Calculated properties

| Formula | Case | Functional | Remark | Ea,app (from the gas-phase reactant) [eV] |
|---|---|---|---|---|
| reaction Ru(C6H6)(tmm)* → Ru(CH2C(CH)CH2)(C6H6)* + H* on Ru(0001) precovered with 10.1 O per nm² | 1.59 nm² cell, tmm: trimethylenemethane | optB88-vdW//rev-vdW-DF2 | the same calculation in rev-vdW-DF2 missed its lab check on clean surfaces' barriers; any barrier to entering the layer is left out | -0.07 |
| the reaction AlH3(N(CH3)3)* → AlH3* + N(CH3)3* on Rh(111) precovered with 1.9 acac per nm² | 1.57 nm² cell, acac: acetylacetonate | rev-vdW-DF2 | this method missed its lab check on clean surfaces' barriers; the barrier may be too high, as the path starts above the reactants' lowest state; only an estimate, as no saddle converged | -1.49 |
| surface reaction SiH2I2* → SiH2I* + I* on silicon-terminated tetragonal MoSi2(112) precovered with 1.8 C6H6/nm² | supercell area of 1.65 nm² | RPBE//rev-vdW-DF2 | - | 0.65 |
| the reaction Ir(CH2CHCH2)3* → Ir(CH2CHCH2)2(CH2CCH2)* + H* on Ir(111) precovered with 5.6 CO per nm² | 1.61 nm² cell | r2SCAN+rVV10//rev-vdW-DF2 | the same calculation in rev-vdW-DF2 missed its lab check on clean surfaces' barriers; the barrier may be too low, as DFT didn't follow the whole path; any barrier to entering the layer is left out | -1.04 |